Computed values

Calculations on rhombohedral BaCaSeTe in R3m with PBEsol yield a theoretical min. direct gap of 2.071 eV.

Calculations on orthorhombic Mg-Y-In compound Mg2YIn3 in Cmmm with PBEsol yield an enthalpy of formation of -0.3 eV atom⁻¹.

With r²SCAN, we obtain for tetragonal Ni7GeAs2 in I4/mmm a volume of 12 Å³/atom.

Calculations on monoclinic W-Cu compound W5Cu in C2/m with HSE06 yield a density of electronic states g(E) within roughly 0.2 eV on either side of the Fermi level of 0.374 states/eV per atom.

Calculations on tetragonal Ti-Mo compound Ti3Mo5 in P4/mmm (on the lattice of Ti3Co5) with PBEsol yield a bulk elastic modulus of 466 GPa.

With LDA, we obtain for tetragonal Cr-Ru-Ir compound CrRuIr2 in P4/mmm a density of electronic states g(E) within roughly 0.2 eV on either side of the Fermi level of 0.928 states/eV per atom, a Fermi velocity averaged over the Fermi surface of 4.869 10⁵ m/s, a spin polarization near the Fermi level of 27.82 % and a largest local magnetic moment (spin contribution) of 1.155 μ_B.

Calculations on Y2Pt10Zn3Ga in Amm2 with PET-OMat-S (machine-learned potential) yield a volume of 16 Å³/atom.

With HSE06, we obtain for tetragonal cadmium mercury zinc sulfide CdHgZn2S4 in I-42m (on the lattice of MgHgZn2S4) a theoretical min. direct gap of 2.132 eV.

Calculations on orthorhombic hafnium zirconium ruthenium germanide HfZr2Ru4Ge4 in Immm with r²SCAN+rVV10 yield a density of electronic states g(E) within roughly 0.4 eV on either side of the Fermi level of 0.608 states/eV per atom.

With SOGGA, we obtain for orthorhombic Fe-Co-Pd-Ni compound Fe3Co3PdNi5 in Pmm2 (at 8 GPa) a magnetic moment per atom of 1.4 μB per atom.

Calculations on Sn3ZrS3Se5 in P3m1 with r²SCAN+rVV10 yield an orientationally averaged effective hole mass (harmonic average) of 0.669 m₀.

Calculations on MgC2 in I4/mmm with PET-OMAD-S (machine-learned potential) (remark: without LO-TO splitting) yield a highest phonon wavenumber at q = 0 (without LO–TO splitting) of 1880 cm^-1.

With rev-vdW-DF2, we obtain for NaCuBi2O2S2 in P-4m2 a min. optical phonon freq. at Γ (imag. as negative) of -54.28 cm^-1, a strong-absorption onset (α = 10 μm⁻¹) of 2.030 eV, a R at 589 nm of 37.80 %, a refractive index n (λ = 589 nm) of 4.077, a 589 nm extinction coefficient of 0.665 and a refractive index n (λ = 193 nm) of 1.584.

With rSCAN, we obtain for trigonal Ca3OTe2 in P-3m1 an electron effective mass m* of 0.42 m₀.

With PET-OMAD-S (machine-learned potential), we obtain for tetragonal Ir-Hg-Ga compound Ir2HgGa in P42/mmc a VRH shear modulus G of 63.30 GPa, an isotropic Young's modulus in the Voigt–Reuss–Hill (VRH) scheme of 172.4 GPa, a highest Γ-point phonon frequency of the simulation cell of 246.1 cm^-1, an energy relative to the ordered Fm-3m structure of -67.40 meV atom⁻¹, a Hill-averaged Poisson ratio of 0.362 and a longitudinal sound speed in the polycrystalline material of 4.056 km s⁻¹.

Calculations on HgSnAs2 in Pmn21 with SevenNet-0 (machine-learned potential) yield an energy relative to the ordered I-42d structure of 14.77 meV atom⁻¹.